First-principles data

1. rhombohedral In2PAs in R3m, rhombohedral, -2.4% biaxial strain in the (11-20) plane: GGA-PBE E_strained − E_unstrained 11.02 meV atom⁻¹, mean biaxial stress (tension positive) -2.666 GPa